When KAs2Te in C2/c is calculated with r2SCAN+rVV10, the formation energy is -0.52 eV atom⁻¹. When tetragonal FePS4 in P-42m is calculated with r2SCAN linear response, the θ_CW (linear response) is -371 K. When trigonal Co8H in P-3m1 is calculated with r²SCAN, the site magnetic moment (max.) is 1.98 μB, the μ_0M is 1.87 T, the absolute spin polarisation at the Fermi level is 66 % and the energy gain of the FM state over the most stable alternative spin configuration is 140 meV per magnetic atom. We ran r²SCAN on orthorhombic RaSrHf2O6 in Cmmm (NM calculation) and found that its average volume per atom is 14.4 Å³/atom. We ran PBE on cubic Sc3Ga in Pm-3m and found that its magnetization M is 0.32 Bohr magnetons per atom. We ran r²SCAN on cubic Zr6CoAu in Pm-3 and found that its magnetization M is 0.00 Bohr magnetons per atom. When monoclinic PbV2O6 (lead metavanadate) in C2/m is calculated with r²SCAN, the magnetization M is 0.00 Bohr magnetons per atom. When rhombohedral NbSeBr in R3m (start: r²SCAN) is calculated with GW (G0W0 from r2SCAN), the theoretical band-gap energy is 0.92 eV.